First-principles data

Within r2SCAN+D3(BJ), ε-Ti$_2$N ((100) biaxial strain, ε = -2.4%) (remark: doubtful: the average over energy may be far from the value at the Fermi level itself, and can even change the other way) is found to have a density of states within about 0.2 eV of the Fermi level of 0.437 states/eV per atom.

Within MS-B86bl, In3As2Sb (P-3m1) (+2.4% uniaxial strain along [0001], other dimensions held) is found to have a density of states within about 0.2 eV of the Fermi level of 0.487 states/eV per atom.